Cl-decorated O vacancy near the interface of amorphous HfO$_2$ on amorphous SiO$_2$, at a depth of 2.7 Å in amorphous HfO$_2$ from interface 1 | r2SCAN (remark: one site in one model; not checked against measurements) | Cl binding energy at fixed charge state q = +1 (free-atom reference, positive = bound): 3.47 eV | Cl binding energy at fixed charge state q = 0 (free-atom reference, positive = bound): 3.40 eV | energy gain on capture of a free Cl atom (positive if bound), Fermi level at the a-HfO$_2$ conduction band minimum: 4.20 eV
an N vacancy with added Cl near the interface of SiO2 on Si3N4, 1.1 Å into the amorphous SiO2 from interface 1 | HSE06 (remark: one site in one model; the defect moves or rebonds away from this site; its rebonding leaves an atom further out short of a bond; not checked against measurements) | Cl binding energy at fixed charge state q = 0 (free-atom reference, positive = bound): 0.85 eV | binding energy with respect to atomic Cl (positive = exothermic binding) at E$_F$ = E$_V$ of amorphous Si$_3$N$_4$: 2.96 eV | binding energy E$_b$ referenced to an isolated Cl atom, positive for a bound state, for the Fermi level at the middle of the amorphous Si$_3$N$_4$ band gap: 0.85 eV | energy gain on capture of a free Cl atom (positive if bound), Fermi level at the a-Si$_3$N$_4$ conduction band minimum: -0.63 eV
near-interfacial V_O (Cl added) in HfSiO$_4$/Si(001), depth 0.4 Å into a-HfSiO$_4$ above interface 1, the upper Si(001) face | HSE06 (remark: one site in one model; not checked against measurements) | Cl binding energy at fixed charge state q = +1 (free-atom reference, positive = bound): 3.11 eV | Cl binding energy with respect to the isolated atom, Fermi energy at the valence-band edge of Si (positive if binding is favourable): 3.08 eV | binding energy referenced to a single Cl atom in vacuum (Fermi level midway between the Si VBM and CBM, positive for exothermic binding): 2.51 eV | dissociation energy to release a free Cl atom with the Fermi level at the CBM of Si (positive if bound): 1.95 eV
dangling bond on a Ga atom bonded to three N, with Cl added, near the interface of SiO$_2$ on the polar orientations of Al$_{0.25}$Ga$_{0.75}$N, site in Al$_{0.25}$Ga$_{0.75}$N, distance to interface 1 = 0.6 Å, Al$_{0.25}$Ga$_{0.75}$N(0001) metal face next to SiO$_2$ | r2SCAN (remark: one site in one model; the site was built around H, so may be tight; a lower structure may be missing; the passivant doesn't stay bonded at the defect; the defect moves or rebonds away from this site; not checked against measurements) | Cl binding energy at fixed charge state q = 0 (free-atom reference, positive = bound): 3.83 eV | binding energy (BE) relative to gas-phase atomic Cl (E$_F$ − E$_{VBM}$ = 0 in Al$_{0.25}$Ga$_{0.75}$N, positive means bound): 1.46 eV | chlorine binding energy referenced to the isolated atom (Fermi energy at the center of the Al$_{0.25}$Ga$_{0.75}$N bandgap, positive if favorable): 2.91 eV | binding energy with respect to free atomic chlorine for a Fermi level at the Al$_{0.25}$Ga$_{0.75}$N conduction-band edge (positive means favourable): 3.83 eV